Q: What does HSE give for a Ni atom occupying a Ga lattice site in beta-Ga₂O₃ (in its lowest form at each charge) (remark: not checked against measurements)?
A: The lowest eigenvalue of the elastic dipole tensor in charge state +1, with the Fermi level at the VBM (positive for lattice expansion) is -6.6 eV, the elastic dipole P_mid (intermediate eigenvalue, positive for outward expansion of the crystal), charge +1, EF = VBM is -6.0 eV and the largest principal value of the elastic dipole tensor in charge state +1 with the Fermi level at the VBM (positive for lattice expansion) is -5.1 eV.